Computed values

| Crystal | Symmetry | Case | Method | Remark | γ_surf [J/m2] |
|---|---|---|---|---|---|
| CsCaMnCl6 | C2, #5 | (100) surface plane, thickness t = 10.4 Å | GGA-PBEsol | - | 0.15 |
| YTaN2O | Pmc21, #26 | (010) surface plane, thickness t = 18.4 Å | HISS+SOC | doubtful: it includes the strain energy of another functional's geometry | 0.99 |
| Pb3SeTe2 | Immm, #71 | (001) surface plane, thickness t = 20.1 Å | GGA-PBEsol | - | 0.41 |
| KRhSe2 | P-3m1, #164 | (10-10) surface plane, thickness t = 13.2 Å | HISS+SOC | doubtful: it includes the strain energy of another functional's geometry | 0.52 |
| In3Ga2As3Sb2 | Imm2, #44 | (010) surface plane, thickness t = 4.3 Å | r2SCAN+D3(BJ) | doubtful: it includes the strain energy of another functional's geometry | 0.55 |
| Ba3LaS4 | P2/c, #13 | (110) surface plane, thickness t = 11.1 Å | r2SCAN+SOC | doubtful: it includes the strain energy of another functional's geometry | 0.62 |
| VPt8 | I4/mmm, #139 | (110) surface plane, thickness t = 17.6 Å | r²SCAN | - | 1.88 |
| LaPtRhGe2 | P4/nmm, #129 | (100) surface plane, thickness t = 6.4 Å | MACE-MPA-0 (machine-learned potential) | - | 1.05 |
| TaVO5 | P4/n | (100) surface, 6.8 Å film | MS1 | doubtful: it includes the strain energy of another functional's geometry | 0.59 |
| Co2Pt3 | I4/mmm, #139 | (110) surface plane, thickness t = 7.6 Å | HSE | doubtful: it includes the strain energy of another functional's geometry | 1.91 |
| ScCrO3 | Pnma | (001) surface, 5.0 Å film | rigid-ion Morse (force field) | not the ground state | 2.40 |
| Ca2AgN | Cmcm, #63 | (110) surface plane, thickness t = 10.4 Å | DFT-LDA | doubtful: it includes the strain energy of another functional's geometry | 1.10 |
| Cs3Te2Se2 | P-1, #2 | (110) surface plane, thickness t = 8.8 Å | r²SCAN | doubtful: it includes the strain energy of another functional's geometry | 0.05 |
| Ni6Zn2N | Fm-3m, #225 | (111) surface plane, thickness t = 8.3 Å | HSE | doubtful: it includes the strain energy of another functional's geometry | 1.87 |
| Cr2Rh3Zn | P4/mmm, #123 | (110) surface plane, thickness t = 4.2 Å | r²SCAN | doubtful | 1.92 |
| Hf6GaBi2 | P-62m, #189 | (10-10) surface plane, thickness t = 13.1 Å | DFT-LDA | doubtful: it includes the strain energy of another functional's geometry | 1.58 |
| Hg2SSe | I-42d | (110) surface, 6.4 Å film | r²SCAN | - | 0.25 |
| Y4Ir2Pd | R-3m, #166 | (10-11) surface plane, thickness t = 12.3 Å | optB88-vdW | doubtful: it includes the strain energy of another functional's geometry | 1.50 |
| SrZn3 | Pmmn | (100) surface, 10.7 Å film | r2SCAN+SOC | - | 0.86 |
| Sc2HfB6 | P6/mmm, #191 | (10-10) surface plane, thickness t = 18.8 Å | r²SCAN | - | 3.14 |
| NiGaF6 | R-3, #148 | (10-10) surface plane, thickness t = 7.1 Å | PET-OMat-S (machine-learned potential) | - | 0.58 |
| Ti2InN | R-3m | (11-20) surface, 4.6 Å film | DFT-LDA | doubtful: it includes the strain energy of another functional's geometry | 2.17 |
| BaNiZnAs2 | I-4m2 | (100) surface, 4.1 Å film | GGA-PBEsol | - | 0.72 |
| HgZn2S3 | Cmc21, #36 | (010) surface plane, thickness t = 10.2 Å | HSE12 | doubtful: it includes the strain energy of another functional's geometry | 0.41 |